{"formula": "CO on Ru(0001) with 9.8 preadsorbed O atoms per nm²", "case": "slab cell with a surface area of 1.02 nm²", "xc": "RPBE//rev-vdW-DF2", "remark": "the same calculation in rev-vdW-DF2 missed its lab check on clean surfaces", "binding energy to the surface (negative if bound) [eV]": -1.21, "shift in adsorption energy vs. the clean surface (positive if weaker) [eV]": 0.44}
{"formula": "methylated a-SiO2 slab modeling SiOCH, bearing 2.8 Si-CH3 groups and 1.4 OH groups per nm²", "case": "reaction OH* + Hthd → thd* + H2O (Hthd = 2,2,6,6-tetramethyl-3,5-heptanedione (enol)), in-plane cell area 1.45 nm²", "xc": "ωB97M-V//r²SCAN+rVV10", "remark": "r2SCAN+rVV10 missed its lab check on barriers; a higher saddle may lie on the way; one patch of a glass that a learned potential made; the slab may have a lower form", "energy barrier with respect to the adsorbed state [eV]": 1.79, "E_TS relative to the separated reactants [eV]": 0.64}
{"formula": "CFCl2 → CCl2 + F (gas phase)", "xc": "PBE0-D3(BJ)//ωB97X-D3(BJ)", "remark": "not checked against measurements", "bond strength (BDE, 0 K) [eV]": 4.34}
{"formula": "diamond cubic Si", "sg": "Fd-3m", "case": "Al on Si's site next to interstitial Co, in its lowest form at each charge", "xc": "HSE", "relaxation volume in charge state 0 [Å³]": 8.2, "formation energy sensitivity to equibiaxial tensile strain in the (001) plane for the defect with charge 0, ∂E_form/∂ε [meV/%]": -63, "strain derivative of the defect formation energy for uniaxial stress along [110] (tensile strain positive), charge state 0, minimum over defect orientations [meV/%]": -37, "strain derivative of the defect formation energy for uniaxial stress along [110] (tensile strain positive), charge state 0, maximum over defect orientations [meV/%]": -22}
{"formula": "isolated system of one neutral sulfur atom and one neutral iodine atom", "case": "head-on impact, CM-frame energies, lowest electronic state obtained", "xc": "scalar-relativistic r²SCAN", "remark": "not checked against measurements", "distance of closest approach at 1000 eV [Å]": 0.583, "distance of closest approach at 3000 eV [Å]": 0.3912}
{"formula": "gas-phase reaction GeOCl2⁻ → GeOCl⁻ + Cl", "xc": "ωB97M-V//ωB97X-D3(BJ)", "remark": "not checked against measurements", "dissociation energy (T = 0 K) [eV]": 2.35}
{"formula": "RuCp2 adsorbed on bare C54-TiSi2(001)", "case": "molecular adsorbate, areal density 0.64 nm⁻²", "xc": "r²SCAN+rVV10", "remark": "partly dissociated, with a bond stretched by over 18%; the thin slab distorts; the surface is metastable, as it has a lower form", "largest change in C-H bond length on adsorption [Å]": 0.067}
{"formula": "Ni", "sg": "Fm-3m", "case": "H trapped at a vacancy, ferromagnetic, H next to 5 Ni", "xc": "RPBE", "Bader charge on H [e]": -0.19, "volume of the H atom's Bader basin [Å³]": 3.6, "H magnetic moment [μB]": 0.00, "change in total magnetic moment relative to the perfect crystal [μB]": -1.2}
{"formula": "polar orthorhombic (Pca21) Hf0.5Zr0.5O2 with Be on 3.12% of the cation sites and compensating vacancies on 1.56% of the O sites", "case": "(111) film at 0% biaxial strain, one quasi-random Zr16Hf15BeO63 cell", "xc": "r²SCAN+rVV10", "remark": "not checked against measurements", "computed VBM–CBM gap (counting any defect levels) [eV]": 4.3}
{"formula": "amorphous InGaZnO_x (In/Ga/Zn molar ratio 10/1/1)", "case": "O atom (bonded to 2 In and 1 Ga; 2.96 Å from the defect) at interstitial H (charge +1; as a hydroxyl; nearest metals In at 2.6 Å, In at 2.6 Å, Ga at 2.7 Å, In at 3.1 Å and Zn at 3.2 Å)", "xc": "r²SCAN", "remark": "not checked against measurements; a learned potential made the glass; without the cell's charged background, about 0.2 eV higher per unit of positive charge; with the core hole its sign may differ", "initial-state ΔBE(O 1s) vs. the O mean in the defect-free film [eV]": 0.10, "initial-state chemical shift of the O 1s XPS binding energy from the same atom's defect-free value [eV]": 0.05}
{"formula": "wurtzite GaN", "sg": "P63mc", "case": "H_{i}–S_{N} pair, charge 0, atom: S with 4 Ga at 2.24 to 2.35 Å, part of the defect", "xc": "r²SCAN", "ground-state Bader charge of S [e]": -1.02}
{"formula": "Al0.75Sc0.25N with 8.33% cation-site Ga doping in the layered-hexagonal (h-BN-type) phase, layers held planar", "case": "epitaxial constraint: wurtzite-phase (0001), biaxial strain +1%, single quasirandom configuration, Al32Sc12Ga4N48", "xc": "GGA-PBEsol", "remark": "not checked against measurements", "lattice parameter a [Å]": 3.261, "lattice constant c [Å]": 4.448}